Crystal & Theory & Calculated smallest direct gap [eV] & observed \\
\hline
gallium arsenide & HSE06+D3(BJ) & 1.034 & band gap 1.35 eV (direct) \\